Computed values

Compound; Symmetry; Case; Functional; Remark; Work function [eV]
gold cobalt oxide AuCoO2; R-3m, no. 166; (11-20) face, 10.0 Å thick film; DFT (PBEsol); doubtful; 4.9
intermetallic Mg3IrCu2; P-3m1, no. 164; (10-10) face, 11.4 Å thick film; rev-vdW-DF2; -; 4.0
intermetallic Sc2Zn2Sn; P4/mbm, no. 127; (100) face, 10.2 Å thick film; DFT (r2SCAN); -; 3.5
magnesium yttrium germanide MgYGe; I4/mmm, no. 139; (001) face, 7.6 Å thick film; AM05; -; 2.4
niobium selenide Nb5Se4; I4/m, no. 87; (110) face, 7.0 Å thick film; hybrid DFT (HSE06); -; 3.6
intermetallic Hf5In2; C2/m, no. 12; (100) face, 18.9 Å thick film; hybrid DFT (HSE06); -; 3.6
hafnium selenide Hf2Se3; P2_1/m, no. 11; (010) face, 5.5 Å thick film; DFT (PBEsol); -; 4.4
intermetallic NiAu2Sn4; C2/m, no. 12; (001) face, 11.5 Å thick film; hybrid DFT (HSE06); -; 4.6
HfSe2TaTe2; C2/m, no. 12; isolated sheet, number of layers: 1; HSE06+D3(BJ); doubtful; 4.8
intermetallic Ti5Mo3; P4/mmm, no. 123; (110) face, 11.2 Å thick film; DFT-LDA; -; 4.8
titanium zirconium molybdenum selenide Ti2ZrMoSe8; -; isolated sheet; DFT (PBEsol); -; 5.3
intermetallic Sr3Au2In7; C2/m, no. 12; (100) face, 15.0 Å thick film; hybrid DFT (HSE06); -; 3.4